Simulation summary

Crystal & Symmetry & Case & Method & Remark & Result \\
\hline
Y3Sb2Se & P-3m1 & (11-20) surface, 8.5-Å-thick slab & r2SCAN & - & surface energy 1.0 J m⁻² \\
ordered Ge0.375Si0.625 & P-4m2 & substitutional P on the Si site (next to 2 Ge and 2 Si), 1 in every 20 substituted & HSE06 & - & calculated largest energy gap near the Fermi level 0.770 eV; calculated E_LUMO − E_HOMO 0.000 eV \\
Sr6In2NF & Fm-3m & Sn substituting for In, 1 in 8 & PBEsol & doubtful & D(E) averaged from about 0.4 eV below to about 0.4 eV above EF 0.613 states/eV per atom \\
1T-ZrTe2 & - & - & LDA & - & D(E) averaged from about 0.4 eV below to about 0.4 eV above EF 0.308 states/eV per atom \\
intermetallic V7Pt & I4/mmm & (100) surface, 10.5-Å-thick slab & r2SCAN+SOC & - & work function φ 4.8 eV \\
ordered Ga0.5Al0.5As0.75Sb0.25 & P3m1 & substitutional Be on the Al site (site 2 of 2), 1 in every 8 substituted & PET-OMAD-S (machine-learned potential) & - & ΔE_sub 0.8 eV \\
ZnPdLa2As2O2 & P-4m2 & - & PBEsol & - & D(E) averaged from about 0.4 eV below to about 0.4 eV above EF 0.386 states/eV per atom \\
intermetallic NiAu2Sn4 & C2/m & (001) surface, 5.8-Å-thick slab & r2SCAN & - & work function φ 4.6 eV \\